Calculated properties

InGaSb2 (Pmmn) (at 6 GPa) was studied in GGA-PBEsol, where its crystal density equals 7.622 g/cm3, its average nearest-neighbor distance equals 2.802 Å, its shortest In–neighbor distance in the first coordination shell equals 2.839 Å, its largest In–ligand distance in the first coordination shell equals 3.025 Å and its ΔV/V_0 equals -22.04 %.

Within GGA-PBEsol, collinsite (Ca₂MgH₄P₂O₁₀) (+1% biaxial strain in the (001) plane) is found to have a largest Ca–ligand distance in the first coordination shell of 2.742 Å and a perpendicular strain ε_⊥ along the (001) normal of -0.608 %.

Ag₂Mn₃VO₈ (P31c) was studied in PBE+U, where its maximum site-projected spin moment equals 3.930 μ_B.

Within PBE+U, Gd₂PrTa₂C₆ (I4/mmm) is found to have a cell volume per atom of 16.0 Å^3/atom.